Calculated properties

rev-vdW-DF2 run on Ge2As2Te5 (P-3m1, No. 164), P-3m1 order with 0% unlike pairs finished: mass density = 6.344 g cm⁻³, mean NN distance = 2.909 angstrom, lattice parameter a = 4.185 angstrom, cell parameter along the c axis = 32.21 angstrom [experimental value: Ge2As2Te5 (trigonal, P-3m1): density 6.3 g/cm³ (X-ray density)]